First-principles data

Within DD-PBE0 on r2SCAN+rVV10 geometries, Pb-doped SrTiO3 perovskite (2 Pb replacing Sr per 8 f.u.) (single special quasi-random cell, stress-free bulk, Pm) (remark: not checked against measurements) is found to have a theoretical energy band gap of 3.44 eV.
Within rev-vdW-DF2//r2SCAN+rVV10, the reaction Ga(OCH3)* + F* + Si(CH3)3(OCH3)(g) → Ga(OCH3)2* + SiF(CH3)3(g) at a top Ga atom (originally bonded to 3 N and 3 F) on GaN(0001) with three F for every four top Ga atoms (lateral cell area of 1.40 nm²) (remark: not checked against measurements; the polar slab has an unscreened field) is found to have an energy change on ligand uptake of -0.71 eV.
Within DD-PBE0 on HSE06 geometries, Mg on Ga's site next to Mg on Ga's site in β-Ga2O3 [C2/m] (charge +1, spin 3/2, on the Ga site with 6 O at a mean 2.00 Å and the Ga site with 6 O at a mean 2.00 Å, about C1 symmetry, nucleus: Ga with 4 O at 1.80 to 1.91 Å, 1.91 Å from the atom with the most spin) is found to have a ⁶⁹Ga nuclear quadrupole coupling eQV_zz/h of 31.1 MHz and a spin density integrated over the atom's Voronoi cell of -0.005 electrons.
Within DFT-LDA, Hf0.5Zr0.5O2:(Zn,W) in the polar Pca2₁ phase, on 3.12% and 3.12% of cation sites respectively (fully relaxed, single Hf15Zr15ZnWO64 SQS) (remark: not checked against measurements) is found to have an a-axis lattice parameter of 5.192 angstrom, a cell parameter b of 4.988 angstrom and a c of 5.010 angstrom.
Within HSE, Se on O's site in monoclinic HfO2 [P21/c] (charge +3, spin 1/2, on the O site with 3 Hf at a mean 2.08 Å, about C1 symmetry, nucleus: O with 1 Se at 1.93 Å and 3 Hf at 2.17 to 2.30 Å, 1.93 Å from the atom with the most spin) (remark: this charge is never the stable one) is found to have a smallest-magnitude principal value of the ¹⁷O hyperfine tensor of -2.77 MHz, a ¹⁷O principal hyperfine coupling constant (middle by magnitude) of -4.89 MHz, a largest-magnitude principal value of the ¹⁷O hyperfine tensor of -79.8 MHz and an A_iso^core(¹⁷O) of 20.6 MHz.
Within r2SCAN+rVV10, a free-standing (0001) film of 6 cation layers cut from wurtzite (P63mc) AlN (2×2 cell, with 1 × (NH2⁻ added on the positive face and H⁺ added on the negative face) per 33 Å² cell) (remark: not checked against measurements; without spin, though a triplet is lower in r2SCAN+rVV10; includes the effect of the field from its faces' net charge; it may have no barrier to the lower form; only metastable) is found to have an excess stress per surface in the direction of the 6.20 Å cell edge (positive values tensile) of -4.38 N/m, an excess stress per surface transverse to the 6.20 Å cell edge (positive values tensile) of -3.51 N/m and an abs. excess shear stress (per face, along the 6.20 Å cell axis) of 0.76 N/m.
The band of the O-H stretch of weakly hydrogen-bonded OH bonded to Si (the higher in wavenumber of 2 such; 2 modes per cell) at the reacting site before the step O-SiMe3* + MoO2Cl2 → O-MoO2Cl* + SiMe3Cl (earlier: SiMe3(NMe2) binds at O-H and loses NMe2 as HNMe2) on low-cristobalite SiO2(101) (single-silanol coverage: 4.9 nm⁻²) (lateral cell size 1.6 nm²) was studied in r2SCAN+rVV10 (remark: not checked against measurements), where its IR band intensity per simulation cell (electric field along the surface normal) equals 2.1 km/mol.
CO-precovered Ir(211) (9.1 CO per nm²) with adsorbed CH2OH (simulation cell of 1.09 nm² in the surface plane) was studied in rev-vdW-DF2 (remark: the layer rearranges into a higher form than its reference, and a lower one may exist), where its nearest surface Ir distance from adsorbate C equals 2.08 angstrom, its nearest surface Ir distance from adsorbate O equals 2.18 angstrom, its C–H bond distance in the adsorbate equals 1.10 angstrom, its C–O bond distance in the adsorbate equals 1.47 angstrom and its O–H bond distance in the adsorbate equals 0.98 angstrom.
Within LAK with a full core hole on r2SCAN geometries, an O atom (neighbours In at 2.12 Å (which has 5 O), In at 2.22 Å (6 O), In at 2.26 Å (6 O), In at 2.26 Å (6 O); 2.33 Å from the defect) at an O vacancy (charge +2; the missing O was bonded to 2 In and 1 Ga; nearest metals Ga at 2.3 Å, In at 2.5 Å, In at 2.5 Å, Ga at 2.6 Å and In at 2.9 Å) in amorphous In-Ga oxide (In:Ga = 3:1) (remark: such values missed their lab check; a learned potential made the glass) is found to have an E_onset(with defect) − E_onset(without defect) for the same atom's O K-edge absorption of -0.07 eV and a shift of the intensity-weighted mean energy of the O K-edge absorption vs. the same atom with the defect absent of -0.30 eV.
the gas-phase protolysis Ti(N(CH3)2)3Cp + N2H4 → Ti(N(CH3)2)2(NH2NH)Cp + HN(CH3)2 was studied in ωB97M-V//ωB97X-D3(BJ) (remark: this method missed its lab check on transition metals' reaction enthalpies), where its Δ_rH(298 K) equals -9.2 kJ mol⁻¹, its Gibbs free energy change for the reaction at 100 °C and 1 bar equals -4.7 kJ mol⁻¹, its Gibbs free energy change for the reaction at 200 °C and 1 bar equals -4.3 kJ mol⁻¹, its Gibbs free energy change for the reaction at 300 °C and 1 bar equals -4.0 kJ mol⁻¹ and its Gibbs free energy change for the reaction at 400 °C and 1 bar equals -3.9 kJ mol⁻¹.
Within ωB97M-V//ωB97X-D3(BJ), gaseous Rh(CH3O)F5 (remark: spin-contaminated; a ground state's spin is unsure) is found to have a ground-state multiplicity of 2.
Within rev-vdW-DF2, CN on Al/Co-terminated CoAl(110) with 14.3 preadsorbed Al atoms/nm² (simulation cell of 0.91 nm² in the surface plane) is found to have a net Bader charge of the adsorbate of -1.09 e, a ΔWF on adsorption of 0.44 eV and an ω_max of the adsorbate (harmonic) of 1945 cm-1.
isolated Rh(ads) at step B (triangular microfacet) of Pd(111) was studied in transition-state theory on r2SCAN+rVV10 with PBEsol's prefactor (remark: this method missed its lab check on barriers; the adatom is metastable, as it's lower once it enters or rearranges the surface; the slab's magnetism may be an artefact; only a scale, as the barrier is under 3 kT), where its terrace hopping rate per path at 25 °C equals 1.8e+11 s⁻¹, its terrace hopping rate per path at 100 °C equals 3e+11 s⁻¹, its terrace hopping rate per path at 250 °C equals 5.2e+11 s⁻¹ and its terrace hopping rate per path at 400 °C equals 7.2e+11 s⁻¹.
Within PBEsol on r2SCAN geometries, B on Ta's site in amorphous Ta75Si25 (mean over sites) (remark: not checked against measurements; a learned potential made the glass; sites were chosen for an easy hop of the host's atom) is found to have a migration barrier into a neighboring Ta vacancy of 0.97 eV.
Within r2SCAN on r2SCAN+rVV10 geometries, a Cl atom (in Cl3Zr; bonded to Zr; one of 2 alike) of reacted ZrCl4 (split into Cl3Zr (on Al and O) and Cl (on Al)) on bare, unpassivated amorphous Al2O3 (adsorbed at an areal density of 0.90/nm²) (remark: one small patch, and a learned potential made the glass; other products may be lower) is found to have a ground-state Bader charge of Cl of -0.61 e, a Bader charge on core-ionised Cl, counting the hole's positive charge of 0.09 e, a gain in QTAIM electron population of the adsorbate due to the core hole (exaggerates the charge transfer) of 0.17 and a difference between the highest and lowest initial-state Cl 2p3/2 shifts of like atoms of 0.31 eV.
Within r2SCAN+rVV10, the reaction B-O + HBr → B-Br + H-O of one molecule with one B-O bond in BPSG (Si28B6P4O75 model, Si:B:P = 14:3:2) (one low-TS site: 1.38 Å B–O bond, target B with 3 O nearest neighbours, departing O with 1 B and 1 Si nearest neighbours at an angle of 127° to the bond, at the saddle point) (remark: the glass is a bond-switching model) is found to have a Bader effective charge of the B being attacked of 2.34 e, a partial charge (Bader) on the leaving O of -1.55 e, a Bader charge on the Br atom of the molecule of -0.59 e and a partial charge (Bader) on the transferred H of 0.60 e.
Within r²SCAN, an ordered alloy with In on 1 of 16 Mo sites in Mo [Im-3m] (neutral Mo15In cell of symmetry Pm-3m, in tension along [100], other stresses relaxed) (remark: not checked against measurements; earlier instabilities weren't tested) is found to have a theoretical tensile strength, taken at the first true-stress peak of 23.7 GPa, an engineering strain corresponding to the ideal tensile strength of 12.5 % and an ideal tensile strength change (σ_alloy − σ_host)/σ_host of -24.8 %.
Within r²SCAN, an O atom (bonded to 2 In and 1 Ga; 3.23 Å from the defect) at an O vacancy holding one H (charge -1; as H on metal; the missing O was bonded to 3 In and 1 Zn; nearest metals In at 2.0 Å, In at 2.0 Å, Zn at 2.3 Å, In at 2.7 Å and Zn at 3.2 Å) in In-Ga-Zn oxide (amorphous, 4:2:3 metal atomic ratio) (remark: such values missed their lab check; a learned potential made the glass; it may ionize in a larger cell; metals trap two of the electrons, and in HSE06 such forms are almost never as stable as charge +1) is found to have a ¹⁷O quadrupole coupling C_Q (eQV_zz/h) of 4.37 MHz and an EFG asymmetry parameter η of 0.46.
One impact of a neutral 5 eV Cl atom on clean TiN(100) surface (normal incidence, impact parameter 1.08 Å to a topmost N and 1.12 Å to Ti at 0.2 Å below the top, T = 0 K, at maximum force on the projectile) was studied in PBEsol on r2SCAN geometries (remark: not checked against measurements; one trajectory, not a mean), where its potential energy V (zero for the slab at rest with the projectile far away) equals 2.13 eV.
P42/nmc tetragonal Hf0.75Zr0.25O2 containing 3.12% titanium on the metal sites (fully relaxed, single Hf23Zr8TiO64 SQS) was studied in HSE (remark: not checked against measurements), where its shortest pseudocubic lattice parameter equals 5.058 angstrom, its b_pc (a_pc ≤ b_pc ≤ c_pc) equals 5.058 angstrom and its largest pseudocubic lattice parameter equals 5.195 angstrom.
Within LAK ΔSCF on r2SCAN geometries, an O atom (bonded to 2 Hf at 2.10 to 2.11 Å and 2 Mo at 2.12 to 2.18 Å; 2.6 Å from the defect's centre; 1.7 Å into the monoclinic HfO2(010) from the electrode's outer plane) at interstitial O (1.5 Å outside the electrode's outer plane) in a stack of monoclinic HfO2(010) between Mo(110) electrodes with 5.6 more O per nm² (remark: atoms' shifts narrowly missed their lab check; one small model of the interface; the shift's zero is unsure by a few tenths of an eV) is found to have an O 1s core-level shift relative to the mean binding energy 3 to 5.5 Å from the metal in defect-free monoclinic HfO2(010) of -0.58 eV.
a layer of atomic H on the Si-terminated C49-TiSi2(021) surface (axes a < c < b, 9.8 H atoms/nm²) was studied in RPBE on rescaled rev-vdW-DF2 geometries (remark: the same calculation in rev-vdW-DF2 missed its lab check on pure metals; the real surface would probably be partly covered by its own adatoms), where its average adsorption energy per H atom with respect to ½ H2(g), negative for exothermic adsorption equals -0.11 eV.
adsorbed N2O on Me-amd-precovered (3.1 nm⁻²) Ru(0001) (1.59 nm² cell, Me-amd: N,N'-dimethylacetamidinate) was studied in RPBE//rev-vdW-DF2 (remark: the same calculation in rev-vdW-DF2 missed its lab check on clean surfaces), where its binding energy to the surface (negative if bound) equals 0.44 eV.
An ordered monolayer of the carboxylic acid C5H10O2 (R-COOH → RCOO* + H*, R = butyl, H* on a surface anion) on bare tetragonal SrTiO3(001), SrO-ended (molecular coverage 3.3 nm⁻², 1 per periodic cell) was studied in r2SCAN+rVV10 on rev-vdW-DF2 geometries (remark: not checked against measurements), where its SAM formation energy per molecule vs the unfunctionalized surface and gas-phase precursor (negative if exothermic) equals -2.72 eV.
Nb on W's site beside F on Se's site in free-standing monolayer 2H-WSe2 was studied in HSE (remark: such sites, shapes and spins missed their lab check), where its Nb–F bond length to the nearest neighbor (q = -1) equals 2.18 angstrom, its q_Bader(Nb), charge state -1 equals 1.59 e, its F–W bond length to the nearest neighbor (q = -1) equals 2.12 angstrom and its q_Bader(F), charge state -1 equals -0.77 e.
2L-SnS2 (antiparallel, AbC AcB → AbC BaC sliding) (at 8 GPa vertical pressure, sites listed from the bottom up, capitals for anions) was studied in rev-vdW-DF2 (remark: not checked against measurements), where its τ_max for interlayer sliding equals 1842 MPa.
Within HISS, the carbon–carbon complex (C_Si–C_Si) in β-trisilicon tetranitride (spin-polarized, total moment 1 μB at charge state -1 and 0 μB at charge state -2, not the lowest-energy structure but a metastable one at charge state -2) (remark: one charge is never the lowest (negative U); such barriers missed their lab check, and real ones can be far lower) is found to have an electron capture barrier E_b (classical, CCD, initial charge state q = -1) of 0.16 eV and a ΔE_b for e⁻ capture (Marcus), initial charge state -1 of 0.03 eV.
One impact of a neutral 50 eV Ar atom on Si(111), with one H on each top Si atom, after 7.8 exchanges per nm² of H for Cl (incident along the normal, on a line that passes 1.72 Å from Cl 2.1 Å above the top and 1.72 Å from Si at the top, slab at 0 K, depths below the host's highest atom, negative above it) was studied in r2SCAN molecular dynamics (remark: one trajectory, not a mean), where its nearest-neighbor distance of the projectile at t = 0.8 fs equals 3.70 angstrom, its nearest-neighbor distance of the projectile at t = 5 fs equals 3.14 angstrom, its nearest-neighbor distance of the projectile at t = 9.2 fs equals 2.62 angstrom, its nearest-neighbor distance of the projectile at t = 13.5 fs equals 2.19 angstrom, its nearest-neighbor distance of the projectile at t = 17.9 fs equals 1.94 angstrom and its nearest-neighbor distance of the projectile at t = 22.5 fs equals 2.00 angstrom.
Within r2SCAN on HSE06 geometries, a beryllium atom occupying a carbon lattice site (Be_C) in 4H-carborundum (4H polytype, charge -1, spin 1/2, on the quasi-cubic site of C, about Cs symmetry, nucleus: Be with 4 Si at 1.97 to 2.02 Å, part of the defect and with the most spin) is found to have a ⁹Be isotropic hyperfine interaction constant a of -9.05 MHz, an axial hyperfine constant (A∥ − a_iso)/2 of the ⁹Be nucleus of -5.58 MHz, a quadrupole interaction constant eQV_zz/h for ⁹Be of 1.25 MHz and a spin density integrated over the atom's Voronoi cell of 0.312 electrons.
Within r²SCAN, an extra Sn atom in organosilicate glass (SiCOH) with one methyl group to three Si (q = 0 e, averaged over the simulation cells) (remark: the glass is a bond-switching model) is found to have a QTAIM charge of Sn at the transition state of migration of 0.43 e, a saddle-point net spin moment for migration of 0.0 μ_B, a Sn nearest-neighbor distance at the top of the migration barrier of 1.85 angstrom and a distortion energy of the amorphous matrix at the saddle point for migration of 1.76 eV.
Within r²SCAN, an interstitial nitrogen atom (N_i) in TaSi2 (tantalum disilicide) [P6_222, No. 180] (in equilibrium with NH3 and H2 at 1 bar each, compound phases excluded) (remark: not checked against measurements) is found to have a log10 of the nitrogen solubility (atoms per host atom) at 100 °C of -32.1, a log10 of the nitrogen solubility (atoms per host atom) at 400 °C of -17.4 and a log10 of the nitrogen solubility (atoms per host atom) at 800 °C of -10.3.
Within PBEsol ΔSCF on HSE06 geometries, an Al atom (bonded to 4 O at 1.75 to 1.91 Å and 1 F at 1.87 Å; bonded to the added F; 2.2 Å into the amorphous Al2O3 from the interface) at an O vacancy with added F (charge +1; 1.8 Å into the amorphous Al2O3 from the interface) in a stack of amorphous Al2O3 on amorphous In3GaZn2O8 (remark: atoms' shifts narrowly missed their lab check; one small model of the interface; includes a wider rearrangement of the stack; the frozen core made Al's shifts 12% off in test molecules) is found to have a ΔBE(Al 2p) vs. the interior mean of defect-free amorphous Al2O3 of 0.39 eV, a ΔE_init(Al 2p) relative to the mean binding energy inside defect-free a-Al2O3 of 0.40 eV and a screening contribution to the Al 2p binding-energy shift with respect to the average inside the a-Al2O3 without the defect of -0.01 eV.